Pd$_4$HfSc$_5$ (No. 123) by DFT-r2SCAN => unscreened free-carrier plasma energy ħω_p 4.62 eV, lowest principal unscreened plasma frequency 2.54 eV, energy of the lowest-lying plasmon 11.47 eV, −ε$_1$/ε$_2$ at 633 nm 0.89, total solar absorptance of an opaque surface 37 %, fraction of daylight transmitted by a 10-nm-thick film 48 %
Nb4Al (Fmmm) by DFT-r2SCAN => unscreened free-carrier plasma energy ħω_p 6.09 eV, lowest principal unscreened plasma frequency 3.84 eV, energy of the lowest-lying plasmon 20.37 eV, −ε$_1$/ε$_2$ at 633 nm 0.20, total solar absorptance of an opaque surface 33 %, fraction of daylight transmitted by a 10-nm-thick film 19 %